| compound | system | functional | remark | molecular adsorption energy (negative if bound) [eV] |
|---|---|---|---|---|
| H-passivated Si(100)-2×1 with each dimer atom bonded to one H | MoO2Cl2 adsorbed on a full inhibitor layer of butylphosphonic acid (bound by BuPO3H2 + H* → PC4H10O3* + H2; 5.1 per nm²), 1.18 nm² cell | HSE06-D3(BJ)//r2SCAN+rVV10 | not checked against measurements | -0.39 |
| amorphous WO3 surface bearing 4.1 OH groups per square nanometer, a model of the native oxide on W metal | HfCl4 adsorbed on a full inhibitor layer of bis(dimethylamino)dimethylsilane (bound by SiMe2(NMe2)2 + 2 H* → SiC4H13N* + C2H7N; 2.0 per nm²), less one molecule per cell,, 1.46 nm² cell | HSE06-D3(BJ)//r2SCAN+rVV10 | not checked against measurements; one patch of a glass that a learned potential made | -2.06 |
| a-SiO2 (4.1 OH/nm²) | triisobutylaluminium adsorbed, 1.45 nm² cell | ωB97M-V//r2SCAN+rVV10 | not checked against measurements; one patch of a glass that a learned potential made; the slab has a lower form | -1.51 |
| amorphous Si3N4 with 4.3 NH2 and 4.3 NH per nm² | bis(ethylcyclopentadienyl)ruthenium adsorbed on a full inhibitor layer of 1,2,4-triazole (bound by triazole + NH2* → C2H2N3* + NH3; 3.4 per nm²), 1.16 nm² cell | optB88-vdW//r2SCAN+rVV10 | not checked against measurements; one patch of a glass that a learned potential made; the slab has a lower form | -1.09 |
| hydroxylated m-ZrO2(-111) surface (4.5 bridging OH/nm²) | MoO2Cl2 adsorbed on a full inhibitor layer of ethanol (bound by EtOH + OH* → C2H5O* + H2O; 4.5 per nm²), 1.33 nm² cell | HSE06-D3(BJ)//r2SCAN+rVV10 | not checked against measurements; includes a rearrangement of the surface | -2.08 |
| a-Al2O3 (7.2 OH/nm²) | MoO2Cl2 adsorbed on a full inhibitor layer of butyltrihydroxysilane (bound by Si(nBu)(OH)3 + OH* → SiC4H11O3* + H2O; 3.6 per nm²), less one molecule per cell,, 1.11 nm² cell | optB88-vdW//r2SCAN+rVV10 | not checked against measurements; one patch of a glass that a learned potential made; the reference layer relaxed to a lower form; the slab has a lower form | -1.08 |
| a-HfO2 (6.7 OH/nm²) | tetrakis(dimethylamido)hafnium adsorbed on a full inhibitor layer of methanethiol (bound by MeSH + OH* → CH3S* + H2O; 3.3 per nm²), less one molecule per cell,, 1.19 nm² cell | ωB97M-V//r2SCAN+rVV10 | not checked against measurements; one patch of a glass that a learned potential made | -1.33 |
| a-Ta2O5 (4.7 OH/nm²) | tetrakis(dimethylamido)hafnium adsorbed on a full inhibitor layer of aniline (bound by aniline + OH* → C6H6N* + H2O; 3.9 per nm²), less one molecule per cell,, 1.27 nm² cell | optB88-vdW//r2SCAN+rVV10 | not checked against measurements; one patch of a glass that a learned potential made; the slab has a lower form | -1.00 |
| Cu2O(100) with 5.6 bridging OH per nm² (a model of copper's native oxide) | tricarbonyl(trimethylenemethane)ruthenium adsorbed on a full inhibitor layer of butanethiol (bound by BuSH + OH* → C4H9S* + H2O; 5.6 per nm²), 1.43 nm² cell | rev-vdW-DF2//r2SCAN+rVV10 | not checked against measurements | -0.32 |
| bare Cu(111) slab | bis(cyclopentadienyl)ruthenium adsorbed on a full inhibitor layer of acetylacetone (enol) (bound by Hacac → C5H7O2* + ½ H2; 2.7 per nm²), 1.48 nm² cell | optB88-vdW//r2SCAN+rVV10 | not checked against measurements; the inhibitors move aside, over an unknown barrier | -0.66 |
| clean (100) surface of TiN | tetrakis(dimethylamido)zirconium adsorbed on a full inhibitor layer of acetic acid (bound by AcOH → C2H3O2* + ½ H2; 5.6 per nm²), 1.78 nm² cell | r2SCAN+rVV10 | not checked against measurements; its electronic state is in doubt | -0.55 |
| H/Co(0001) (θ = 1 ML, fcc hollows) | H2 adsorbed, 0.84 nm² cell | optB88-vdW//r2SCAN+rVV10 | not checked against measurements | -0.06 |
| bare Ru(0001) slab | H2 adsorbed on a full inhibitor layer of 3-hexyne (bound by hexyne → C6H9* + ½ H2; 3.2 per nm²), 1.57 nm² cell | RPBE//r2SCAN+rVV10 | r2SCAN+rVV10 missed its lab check on layers' densities and losses | 0.05 |
| bare Mo(110) slab | tetrakis(dimethylamido)molybdenum adsorbed, 1.12 nm² cell | RPBE//r2SCAN+rVV10 | not checked against measurements; the adsorbed molecule has a nearly broken bond | -0.33 |
| bare W(110) slab | TaCl5 adsorbed on a full inhibitor layer of aniline (bound by aniline → C6H6N* + ½ H2; 2.0 per nm²), 1.48 nm² cell | optB88-vdW//r2SCAN+rVV10 | not checked against measurements; the inhibitors move aside, over an unknown barrier | -2.49 |
| Si0.5Ge0.5(100)-p(2×2) (bare surface, buckled dimers) | SiH4 adsorbed, 1.22 nm² cell | r2SCAN+rVV10 | not checked against measurements; one random arrangement of the alloy | -0.44 |